Simulation summary

HfF(ads) on HfN(100) with Hf/N termination was studied in rev-vdW-DF2 (remark: the program warned about an electronic state), where its shortest Hf–N bond length between adsorbate and surface equals 2.19 Å, its nearest-neighbour distance from adsorbate Hf to surface Hf equals 3.16 Å and its Hf–F bond length in the adsorbate equals 1.94 Å.
Within vdW-DF2, Hf(NMe2)4 adsorbed on bare cubic TaN(100), distorted (adsorbed without dissociation, 0.65/nm²) (remark: may include a relaxation of the slab itself; the thin slab distorts; the surface is metastable, as it has a lower form) is found to have a shortest bond from adsorbate Hf to surface N of 2.09 Å.
Within rev-vdW-DF2, Hf(OEt)4 adsorbed on bare TiN(100) (adsorbed without dissociation, 0.56/nm²) is found to have a shortest bond from adsorbate Hf to surface N of 1.99 Å.
Hf(NEtMe)4 adsorbed on amorphous Si3N4 with 4.3 NH2 and 4.3 NH per nm² (adsorbed without dissociation, 0.43/nm²) was studied in r²SCAN+rVV10 (remark: partly dissociated, with a bond stretched by over 18%; one small patch, and a learned potential made the glass; the surface is metastable, as it has a lower form; a bond of the surface opens), where its shortest bond from adsorbate Hf to surface N equals 2.35 Å, its shortest bond from adsorbate N to surface Si equals 1.85 Å, its largest change in d(Hf–N) from the free to the adsorbed molecule equals 0.463 Å, its largest change in d(C–N) from the free to the adsorbed molecule equals 0.041 Å and its largest change in d(C–H) from the free to the adsorbed molecule equals -0.012 Å.